Computed values

r2SCAN+rVV10 run on LiF(100), ligand transfer F* + SiHCl(CH3)2 → Cl* + SiHF(CH3)2, which hands Cl to a top Li atom (originally bonded to 5 F), 1.18 nm² surface cell (remark: the product has a lower form) finished: equilibrium length of the newly formed Cl-Li bond in the optimized product structure = 2.31 Å